Calculated properties

The reaction AlCl3 → AlCl2* + Cl* at a full inhibitor layer of butanethiol (bound by BuSH → C4H9* + S* + ½ H2; 2.7 per nm²) on bare W(110) (1.48 nm² cell, gas at 10 Pa) was studied in transition-state theory on optB88-vdW//r²SCAN+rVV10 (remark: not checked against measurements; an unconfirmed saddle; the inhibitors move aside, over an unknown barrier; the product can fall back, so it assumes a further step that takes 1 s; with estimated vibrations), where its log10 of the net turnover frequency in s⁻¹ at 150 °C, neglecting competing reactions equals 1.3, its log10 of the net turnover frequency in s⁻¹ at 250 °C, neglecting competing reactions equals 1.1 and its log10 of the net turnover frequency in s⁻¹ at 350 °C, neglecting competing reactions equals 0.9.
Within transition-state theory on r²SCAN+rVV10, the reaction OH* + BuPO3H2 → O2P(OH)Bu* + H2O (BuPO3H2 = butylphosphonic acid) on OH-terminated amorphous Ta$_2$O$_5$ (4.7 OH nm⁻²) (1.27 nm² cell, gas at 10 Pa) (remark: this method missed its lab check on sticking probabilities; a higher saddle may lie on the way; a lower path may exist; one patch of a glass that a learned potential made; the slab has a lower form; with estimated vibrations) is found to have a log10 of the net turnover frequency in s⁻¹ at 150 °C, neglecting competing reactions of 1.1, a log10 of the net turnover frequency in s⁻¹ at 250 °C, neglecting competing reactions of 3.9, a log10 of the net turnover frequency in s⁻¹ at 350 °C, neglecting competing reactions of 4.2 and a log10 of the net turnover frequency in s⁻¹ at 450 °C, neglecting competing reactions of 4.2.
Within transition-state theory on r²SCAN+rVV10, the reaction Hf(OtBu)4 → Hf(OtBu)3* + OtBu* (Hf(OtBu)4 = tetrakis(tert-butoxo)hafnium) at a full inhibitor layer of pyridine (bound by pyridine → C5H4N* + ½ H2; 4.7 per nm²) on bare Cu(111) slab (1.48 nm² cell, gas at 10 Pa) (remark: not checked against measurements; a surface atom is drawn up, over an unknown barrier; from a constrained structure, not a true saddle; the final products' energy is unknown; with estimated vibrations) is found to have a log10 of the net turnover frequency in s⁻¹ at 150 °C, neglecting competing reactions of -46.0, a log10 of the net turnover frequency in s⁻¹ at 250 °C, neglecting competing reactions of -38.1 and a log10 of the net turnover frequency in s⁻¹ at 350 °C, neglecting competing reactions of -32.7.
The reaction N-H* + MoO2Cl2 → N-MoO2Cl* + HCl at a full inhibitor layer of phenol (bound by phenol → C6H5O* + H*; 1.7 per nm²), less one molecule per cell, on a-Si$_3$N$_4$ with 4.3 NH$_2$/nm² and 4.3 NH/nm² (1.16 nm² cell, gas at 10 Pa) was studied in transition-state theory on HSE06-D3(BJ)//r²SCAN+rVV10 (remark: not checked against measurements; its edge-sharing tetrahedra may be unusually reactive; one patch of a glass that a learned potential made; the slab has a lower form; with estimated vibrations), where its log10 of the net turnover frequency in s⁻¹ at 250 °C, neglecting competing reactions equals 3.5, its log10 of the net turnover frequency in s⁻¹ at 400 °C, neglecting competing reactions equals 3.5 and its log10 of the net turnover frequency in s⁻¹ at 550 °C, neglecting competing reactions equals 2.7.
The reaction O-H* + Si(nBu)(OH)3 → O-Si(nBu)(OH)2* + H2O (Si(nBu)(OH)3 = butyltrihydroxysilane) on amorphous Al2O3 with 7.2 OH per nm² (1.11 nm² cell, gas at 10 Pa) was studied in transition-state theory on optB88-vdW//r²SCAN+rVV10 (remark: r2SCAN+rVV10 missed its lab check on sticking probabilities; a lower path may exist; one patch of a glass that a learned potential made; the saddle covers only part of the step; the slab has a lower form; with estimated vibrations), where its log10 of the net turnover frequency in s⁻¹ at 150 °C, neglecting competing reactions equals -1.7, its log10 of the net turnover frequency in s⁻¹ at 250 °C, neglecting competing reactions equals 0.9, its log10 of the net turnover frequency in s⁻¹ at 350 °C, neglecting competing reactions equals 2.1 and its log10 of the net turnover frequency in s⁻¹ at 450 °C, neglecting competing reactions equals 1.2.
Within transition-state theory on r²SCAN+rVV10, the reaction [C2H2N3]* + Mo(CO)6 → [C2H2N3]Mo(CO)5* + CO at a full inhibitor layer of 1,2,4-triazole (bound by triazole + OH* → C2H2N3* + H2O; 3.4 per nm²), less one molecule per cell, on OH-terminated amorphous SiO$_2$ (4.1 OH nm⁻²) (1.45 nm² cell, gas at 10 Pa) (remark: not checked against measurements; from a constrained structure, not a true saddle; one patch of a glass that a learned potential made; the slab has a lower form; with estimated vibrations) is found to have a log10 of the net turnover frequency in s⁻¹ at 150 °C, neglecting competing reactions of -9.7, a log10 of the net turnover frequency in s⁻¹ at 250 °C, neglecting competing reactions of -7.9 and a log10 of the net turnover frequency in s⁻¹ at 350 °C, neglecting competing reactions of -6.7.
The reaction Ru(tmm)(CO)3 → Ru(tmm)(CO)2* + CO (Ru(tmm)(CO)3 = tricarbonyl(trimethylenemethane)ruthenium) at a full inhibitor layer of 3-hexyne (bound by hexyne + H* → C6H11*; 2.5 per nm²) on OH-terminated amorphous HfO$_2$ (6.7 OH nm⁻²) (1.19 nm² cell, gas at 10 Pa) was studied in transition-state theory on optB88-vdW//r²SCAN+rVV10 (remark: not checked against measurements; a higher saddle may lie on the way; from a constrained structure, not a true saddle; one patch of a glass that a learned potential made; the separated products may be too high; with estimated vibrations), where its log10 of the net turnover frequency in s⁻¹ at 150 °C, neglecting competing reactions equals -32.8, its log10 of the net turnover frequency in s⁻¹ at 250 °C, neglecting competing reactions equals -26.7 and its log10 of the net turnover frequency in s⁻¹ at 350 °C, neglecting competing reactions equals -22.4.
Within transition-state theory on optB88-vdW//r²SCAN+rVV10, the reaction [C5H7O2]* + Ru(C6H6)(chd) → [C5H7O2]Ru(C6H6)* + chd (Ru(C6H6)(chd) = (benzene)(1,3-cyclohexadiene)ruthenium) at a full inhibitor layer of acetylacetone (enol) (bound by Hacac → C5H7O2* + ½ H2; 3.4 per nm²) on clean (100)-oriented TiN surface (1.78 nm² cell, gas at 10 Pa) (remark: not checked against measurements; from a constrained structure, not a true saddle; its electronic state is in doubt; the final products' energy is unknown; with estimated vibrations) is found to have a log10 of the net turnover frequency in s⁻¹ at 150 °C, neglecting competing reactions of -56.8, a log10 of the net turnover frequency in s⁻¹ at 250 °C, neglecting competing reactions of -46.2 and a log10 of the net turnover frequency in s⁻¹ at 350 °C, neglecting competing reactions of -38.9.